Computed values

Compound, Symmetry, Method, Electronic density of states near the Fermi level (within about 0.2 eV) [states/eV per atom]
PbCdTe2, No. 187, PBE+D3(BJ), 0.043